Simulation summary

With TASK, we obtain for a V_As defect in the vicinity of the interface between Al2O3 and the Ga-terminated (001) surface of GaAs (4.7 Å into the GaAs from interface 1, the upper cation-terminated (001) face of GaAs against Al2O3, at a site bonded to 4 Ga) (remark: one site in one model; the defect moves or rebonds away from this site; the same calculation in HSE06 missed its lab check) a spacing of the (q/q−1) and (q+1/q) charge transition levels, U_eff = ε(q/q−1) − ε(q+1/q), at q = -1 of 0.22 eV and a spacing of the (q/q−1) and (q+1/q) charge transition levels, U_eff = ε(q/q−1) − ε(q+1/q), at q = -2 of -0.24 eV.

Calculations on an O vacancy near the interface of SiO2 on Si3N4 (model 2) (0.6 Å into the amorphous SiO2 from interface 1, at a site bonded to 2 Si) with r2SCAN (remark: one site in one model; the same calculation in HSE06 missed its lab check) yield a spacing of the (q/q−1) and (q+1/q) charge transition levels, U_eff = ε(q/q−1) − ε(q+1/q), at q = +1 of -0.04 eV, a spacing of the (q/q−1) and (q+1/q) charge transition levels, U_eff = ε(q/q−1) − ε(q+1/q), at q = 0 of 2.63 eV and a spacing of the (q/q−1) and (q+1/q) charge transition levels, U_eff = ε(q/q−1) − ε(q+1/q), at q = -1 of 1.34 eV.

With r2SCAN, we obtain for a vacant Si site near the interface of Al2O3 on 4H-SiC(0001) (5.9 Å into the 4H-SiC from interface 1, the Si face, (0001), of 4H-SiC against Al2O3, at a site bonded to 4 C) (remark: one site in one model; the same calculation in HSE06 missed its lab check) a spacing of the (q/q−1) and (q+1/q) charge transition levels, U_eff = ε(q/q−1) − ε(q+1/q), at q = -2 of 0.32 eV and a spacing of the (q/q−1) and (q+1/q) charge transition levels, U_eff = ε(q/q−1) − ε(q+1/q), at q = -3 of 0.47 eV.

Calculations on substitutional N on the O site near the interface of Al2SiO5 on GaN(0001) (0.8 Å into the amorphous Al2SiO5 from interface 1, the Ga face, (0001), of GaN against Al2SiO5, at a site bonded to 2 Al + 1 Ga) with HSE06 (remark: one site in one model; not converged with the cell's size; this method missed its lab check) yield a spacing of the (q/q−1) and (q+1/q) charge transition levels, U_eff = ε(q/q−1) − ε(q+1/q), at q = +2 of 1.95 eV, a spacing of the (q/q−1) and (q+1/q) charge transition levels, U_eff = ε(q/q−1) − ε(q+1/q), at q = +1 of -0.95 eV and a spacing of the (q/q−1) and (q+1/q) charge transition levels, U_eff = ε(q/q−1) − ε(q+1/q), at q = 0 of 1.36 eV.

Calculations on a gallium vacancy near the interface of Al2O3 with the (110) surface of In0.5Ga0.5As (5.0 Å into the In0.5Ga0.5As from interface 1, the upper (110) face of In0.5Ga0.5As against Al2O3, at a site bonded to 4 As) with r2SCAN (remark: one site in one model; the defect moves or rebonds away from this site; not converged with the cell's size; the same calculation in HSE06 missed its lab check) yield a spacing of the (q/q−1) and (q+1/q) charge transition levels, U_eff = ε(q/q−1) − ε(q+1/q), at q = 0 of -0.09 eV and a spacing of the (q/q−1) and (q+1/q) charge transition levels, U_eff = ε(q/q−1) − ε(q+1/q), at q = -1 of -0.36 eV.

With HSE06, we obtain for H interstitial close to the Si(001)/HfSiO4 interface (0.2 Å into the amorphous HfSiO4 from interface 2, the lower (001) face of Si against HfSiO4, bonded to 1 O at charge +1, bonded to 1 Si at charge -1) (remark: one site in one model; its depth differs with its charge; this method missed its lab check) a spacing of the (q/q−1) and (q+1/q) charge transition levels, U_eff = ε(q/q−1) − ε(q+1/q), at q = 0 of 0.06 eV.

With TASK, we obtain for the O interstitial near the SiO2/4H-SiC(1-100) interface (0.1 Å into the amorphous SiO2 from interface 2, bonded to 1 C + 2 Si at charge +2, bonded to 2 Si at charge -2) (remark: one site in one model; its rebonding leaves an atom further out short of a bond; its depth differs with its charge; the same calculation in HSE06 missed its lab check) a spacing of the (q/q−1) and (q+1/q) charge transition levels, U_eff = ε(q/q−1) − ε(q+1/q), at q = 0 of 1.78 eV and a spacing of the (q/q−1) and (q+1/q) charge transition levels, U_eff = ε(q/q−1) − ε(q+1/q), at q = -1 of -1.42 eV.

With DD-PBE0, we obtain for O interstitial defect in amorphous InGaZnO4, cooling rate = 270 K/ps (at a site where it rests at charge 0 as a peroxide ion, with O bonded to Zn at 2.00 Å, In at 2.09 Å, and O bonded to In at 2.12 Å, Zn at 2.27 Å, Zn at 2.32 Å) (remark: a learned potential made the glass; not checked against measurements, and a related check on crystals missed; a single hole may be bound too weakly; one site in one model; includes a lasting rearrangement of the glass) an effective U of the defect of 0.05 eV.